[r2SCAN] CuNbSe2 (P63mc): stiffness coefficient c11 = 156 GPa, stiffness coefficient c12 = 58.0 GPa, stiffness coefficient c13 = 81.2 GPa, stiffness coefficient c33 = 230 GPa, stiffness coefficient c44 = 44.4 GPa
[r2SCAN shifted to the HSE06 gap] CsRbCuF6 (C2): calculated optical absorption onset relative to Eg = 0.01 eV, lowest photon energy with direct absorption coefficient α_dir ≥ 10 μm⁻¹ = 3.55 eV, direct contribution to the absorption coefficient at 589 nm = 9.3 per μm, theoretical maximum power conversion efficiency of a 0.5 μm thick solar cell from direct absorption = 9.0 %